DFT results

In6P3As2Sb (space group P-4m2, tetragonal) was studied in DFT-PBEsol, where its C44 equals 35.35 GPa, its Poisson's ratio (Hill) equals 0.298, its HV (empirical estimate) equals 4.073 GPa, its longitudinal acoustic velocity (polycrystalline average) equals 4.228 km/s, its transverse elastic wave velocity in the polycrystal equals 2.267 km/s and its Debye temperature derived from elastic moduli equals 248.9 K.